First-principles data

Compound  Symmetry  Case  Functional  Result
Ta2NiSi3  Fmmm  -  DFT-PBEsol  volume 14 Å³ per atom
InAl6P7  R3m, #160  +2% uniaxial strain along [11-20]  SevenNet-l3i5 (machine-learned potential)  volume 22 Å³ per atom
HgMg4S2Te3  R3m, #160  -  DFT-HSE06  computed direct band gap 1.164 eV
In5Ga3Te8  Pm, #6  +1% biaxial strain in the (001) plane  DFT-PBEsol  volume 28 Å³ per atom